Calculated properties

lead germanide (PbGe) [No. 51], constrained to the SnGe lattice by r2SCAN → mean NN distance 2.572 angstrom, average distance from the Pb site to its 4 nearest neighbors 2.753 angstrom